{"compound": "Au1 Ga1 Te2", "space_group": "P1, No. 1", "method": "rVV10", "DOS within ~0.2 eV of EF [states/eV per atom]": 0.103}
{"compound": "PtNiTe4", "space_group": "C2/m", "method": "DFT (LDA)", "DOS within ~0.2 eV of EF [states/eV per atom]": 0.491}
{"compound": "CaPtAl", "space_group": "P-62m", "method": "DFT (LDA)", "DOS within ~0.2 eV of EF [states/eV per atom]": 0.473}
{"compound": "In2 Pd3", "space_group": "I4/mmm, No. 139", "method": "vdW-DF-C09", "DOS within ~0.2 eV of EF [states/eV per atom]": 0.344}
{"compound": "Al2 Ga2 La1", "space_group": "I4/mmm, No. 139", "method": "hybrid DFT (HSE06)", "DOS within ~0.2 eV of EF [states/eV per atom]": 0.375}
{"compound": "Ti3Pt", "space_group": "Pm-3n", "method": "DFT-PBEsol", "DOS within ~0.2 eV of EF [states/eV per atom]": 1.219}
{"compound": "ordered Mo0.25W0.75", "space_group": "Immm, No. 71", "system": "-2% (010) biaxial strain", "method": "r2SCAN+SOC", "DOS within ~0.2 eV of EF [states/eV per atom]": 0.425, "average Fermi velocity [10⁵ m/s]": 7.418, "E_strain [meV/atom]": 23.64, "average in-plane stress (tensile positive) [GPa]": -12.19}
{"compound": "Pt3 Si2 Zr1", "space_group": "P6/mmm, No. 191", "system": "at the lattice parameters of ZrCo3Si2", "method": "HISS", "DOS within ~0.2 eV of EF [states/eV per atom]": 0.314}